{"formula": "Li5NBr2", "sg": "Immm", "case": "under +1.12% shear between [010] and [100]", "xc": "PET-OMat-S (machine-learned potential)", "remark": "without LO-TO splitting", "highest phonon wavenumber at q = 0 (without LO–TO splitting) [1/cm]": 643}
{"formula": "MgHgZnCdTe4", "sg": "Cm", "xc": "hybrid DFT (HSE06)", "frequency of the lowest Γ-point optical mode (negative values denote imaginary frequencies) [1/cm]": 27.65}
{"formula": "tetragonal barium tungsten oxide", "case": "pressure: 1.5 GPa", "xc": "DFT (PBEsol)", "volume per atom [Å^3/atom]": 16}
{"formula": "Ag2MnSnS4", "sg": "I-42m", "xc": "N12", "maximum atom-resolved spin moment [μB]": 3.998}
{"formula": "AlAs (aluminium arsenide)", "sg": "P42/mnm", "xc": "HSE03", "calculated lowest direct band-gap energy E_dir [eV]": 2.121, "measured": "AlAs (zincblende, F-43m): smallest direct gap 3.03 eV (300 K, excitonic gap, photoluminescence)"}
{"formula": "In4As3Sb", "sg": "R3m", "xc": "PET-OMat-S (machine-learned potential)", "frequency of the lowest Γ-point optical mode (negative values denote imaginary frequencies) [1/cm]": 28.98}
{"formula": "2H-WS2", "sg": "P63/mmc", "case": "+4.5% shear strain between [0001] and [1-100]", "xc": "HSE06+D3", "calculated band gap Eg [eV]": 1.7, "measured": "unstrained WS2 (2H, P63/mmc): band gap 1.4 eV (bulk, indirect)"}
{"formula": "Ge5C3", "sg": "Cm", "case": "+2% isotropic strain within the (001) plane", "xc": "hybrid DFT (HSE06)", "volume per atom [Å^3/atom]": 15}
{"formula": "Nb6CN5", "sg": "Amm2", "xc": "HSEsol", "volume per atom [Å^3/atom]": 11}
{"formula": "Pb2Sn2HgS5", "sg": "Cm", "xc": "RS-DDH+SOC", "calculated lowest direct band-gap energy E_dir [eV]": 0.771}
{"formula": "Cd3ZnSe4", "sg": "R3m", "xc": "BLYP", "remark": "doubtful: it includes the strain energy of another functional's geometry", "formation energy per atom [eV atom⁻¹]": -0.7}
{"formula": "Rb2SrCd2S4", "sg": "C2/m", "xc": "r²SCAN+D3(BJ)", "remark": "without LO-TO splitting", "highest phonon wavenumber at q = 0 (without LO–TO splitting) [1/cm]": 301}